DFT results

Q: What does transition-state theory on HSE06-D3(BJ)//r2SCAN+rVV10 give for the reaction GeH2* → GeH* + H* (decomposition of an adsorbed fragment; the group's H moves to a surface Si atom that is bonded to its site) bridging neighbouring atoms of two dimers in one row (Si and Si) on (001)-(2×1) surface of Si, clean away from the reaction site (2.36 nm² cell) (remark: r2SCAN+rVV10 missed its lab check on barriers; a state with two lone dangling bonds may have a lower, spin-polarized form)?
A: The log10 k (k in s⁻¹) at 400 °C is 6.6, the log10 k (k in s⁻¹) at 600 °C is 8.1, the log10 k (k in s⁻¹) at 800 °C is 9.0 and the log10 k (k in s⁻¹) at 1000 °C is 9.7.

Task: estimate the transition-state theory on HSE06-D3(BJ)//r2SCAN+rVV10 result for the etch step (*O)3Si(OH) + HF(g) → (*O)2SiF(OH) + *OH (HF breaking the Si-O back bond) on a-SiO2 (1.4 free OH nm⁻²) (at the Si that starts bonded to O at 1.62, O at 1.64, O at 1.64 and O at 1.66 Å, whose 1.64 Å bond breaks, 1.45 nm² cell) (remark: r2SCAN+rVV10 missed its lab check on barriers; a lower adsorbed state, with the proton already passed, may exist; one patch of a glass that a learned potential made; one site of one small amorphous model; the surface is metastable, as it has a lower form).
Answer: decadic logarithm of the barrier-crossing rate constant in s⁻¹ from the adsorbed state at 25 °C -7.7, decadic logarithm of the barrier-crossing rate constant in s⁻¹ from the adsorbed state at 250 °C 0.6 and decadic logarithm of the barrier-crossing rate constant in s⁻¹ from the adsorbed state at 600 °C 5.1

Q: What does transition-state theory on r2SCAN+rVV10 give for the reaction BH2* + H* → BH* + H2(g) (elimination from an adsorbed fragment; the group's H leaves with the other site's H) at the two atoms of one dimer (Ge-BH2 and Ge-H) on otherwise H-covered Si(001)-2×1 (2.36 nm² cell) (remark: not checked against measurements; other bonds change too; the surface rearranged as it relaxed)?
A: The log10 k (s⁻¹) for barrier crossing from the initial state of the path, 400 °C is 3.1, the log10 k (s⁻¹) for barrier crossing from the initial state of the path, 600 °C is 5.8, the log10 k (s⁻¹) for barrier crossing from the initial state of the path, 800 °C is 7.5 and the log10 k (s⁻¹) for barrier crossing from the initial state of the path, 1000 °C is 8.7.